Simulation summary

Formula	Space group	System	Theory	Principal ¹³C hyperfine coupling constant of smallest magnitude [MHz]	Principal ¹³C hyperfine coupling constant of intermediate magnitude [MHz]	¹³C hyperfine tensor eigenvalue with the largest absolute value [MHz]	Core spin-polarisation contribution to the ¹³C Fermi contact term [MHz]
4H-SiC	P63mc	B on C's site, 4H polytype, charge 0, spin 1/2, on the quasi-cubic site of C, about C1 symmetry, nucleus: C with 4 Si at 1.89 to 1.91 Å, 3.06 Å from the atom with the most spin, mean of 2 alike	HSE06 hybrid DFT	6.00	6.13	39.0	-12.3